Calculated properties

Calculations on vanadium(II) oxide (VO) (R-3m) with HSE06 yield a formation energy of -2.2 eV/atom. As measured, VO (Fm-3m) has a formation enthalpy of -418 kJ/mol (298 K).

Calculations on barium manganese tantalum oxide (BaMnTaO$_{5}$) (C2/m) with r²SCAN+U yield a calculated band gap of 1.5 eV.

With r2SCAN, we obtain for GeN$_{2}$Zn$_{2}$ (Pm) a volume of 12 Å³/atom.

With DD-r²SCANH, we obtain for aluminum(III) oxide (Al$_{2}$O$_{3}$) (P4/m) a calculated band gap of 8.8 eV. Experimentally, Al2O3 (phase not stated) has a band gap of 9.0 eV (approximate).

Calculations on Sr2YMnO5 (Pmma) with r²SCAN+U yield a magnetic moment of 0.0 μB/atom.

Calculations on lithium vanadium nitride (Li$_{2}$VN$_{2}$) (P4$_{2}$/nmc) with r2SCAN yield a shear modulus of 67 GPa and a Young's modulus of 167 GPa.

Calculations on copper iridium oxide (CuIrO$_{2}$) (C2/m) with r2SCAN yield a calculated band gap of 0.0 eV.

Calculations on the Sr-Ag-Al compound SrAgAl (C2/m) with r2SCAN yield a magnetic moment of 0.0 μB/atom.

Calculations on sodium manganese oxide (NaMn$_{2}$O$_{3}$) (P-31m) with r²SCAN+U yield a shear modulus of 40 GPa and a Young's modulus of 107 GPa.

With r2SCAN, we obtain for gallium silicide (GaSi$_{2}$) (Imm2) a magnetic moment of 0.0 μB/atom.

Calculations on O$_{6}$Ru$_{2}$S (P-1) with r²SCAN+rVV10 yield a volume of 12 Å³/atom.

Calculations on ruthenia (RuO$_{2}$) (Pbcn) with r2SCAN yield a shear modulus of 99 GPa and a Young's modulus of 263 GPa.

With PBEsol+DMFT at 600 K with a fixed double counting, paramagnetic, we obtain for Ni9Ge (P4/m) (double counting: fixed, bands: pbesol, kelvin: 600) a paramagnet's gap by DMFT of 0.0 eV, a mass enhancement by DMFT of 1.85, an electronic heat capacity coefficient γ by DMFT, per formula unit of 86.0 mJ/(mol K²), a paramagnet's largest lasting local moment along one axis by DMFT of 0.28 μB and a largest instantaneous local moment along one axis by DMFT of 1.04 μB.

With r2SCAN, we obtain for manganese boride (Mn$_{3}$B$_{2}$) (Cmmm) a volume of 10 Å³/atom.

With r2SCAN, we obtain for Fe3Si5 (I4/mcm) (no spin) a volume of 13 Å³/atom.

Calculations on scandium tin selenide (Sc$_{2}$SnSe$_{5}$) (P-6m2) with r²SCAN+rVV10 yield a formation energy of -1.2 eV/atom.